compound & space group & system & functional & remark & result \\
\hline
TiN & #225 & under (111)[11-2] shear, all other stress components relaxed & DFT (PBEsol) & past the first instability in r2SCAN & Cauchy shear stress at 17.5% shear strain 35.0 GPa; Cauchy shear stress at 21% shear strain 39.9 GPa; Cauchy shear stress at 24.5% shear strain 43.7 GPa; Cauchy shear stress at 28% shear strain 46.4 GPa; Cauchy shear stress at 31.5% shear strain 48.8 GPa; Cauchy shear stress at 35% shear strain 50.7 GPa \\
InP & #186 & wurtzite-type, sheared along [1-100] on (0001) with the remaining stresses relaxed to zero & RPBE & - & Cauchy shear stress at 1.4% shear strain 0.36 GPa; Cauchy shear stress at 3.5% shear strain 0.89 GPa; Cauchy shear stress at 7% shear strain 1.75 GPa; Cauchy shear stress at 10.5% shear strain 2.56 GPa; Cauchy shear stress at 14% shear strain 3.29 GPa; Cauchy shear stress at 17.5% shear strain 3.93 GPa \\